Compound & Symmetry & Case & Theory & Remark & Result & experiment \\
\hline
CdCl$_2$ & R$\bar{3}$m & biaxial ε$_∥$ = +2%, (0001) plane & RPBE+D3 & without LO-TO splitting & highest zone-center phonon frequency 208 cm⁻¹ & - \\
In$_2$AlP$_2$As & P3m1 & in the unit cell of Ga$_2$AlP$_2$As & WC & - & hole mass (harmonic mean over directions) 0.209 m_e & - \\
BiSbTe & P3m1 & - & optB88-vdW & doubtful: it includes the strain energy of another functional's geometry & formation energy -0.1 eV per atom & - \\
NaCl-type AgI & - & - & PBEsol & - & Poisson's ratio (Hill average) 0.365; longitudinal speed of sound in a polycrystal 3.011 km/s; transverse speed of sound in a polycrystal 1.387 km/s; elastic Debye temperature 155.1 K & AgI (B3, F-43m): longitudinal speed of sound 2.28 km/s (polycrystal), transverse speed of sound 0.86 km/s (polycrystal); AgI (phase not stated): Debye temperature 134 K; AgI (β, P63mc): Poisson's ratio 0.4 \\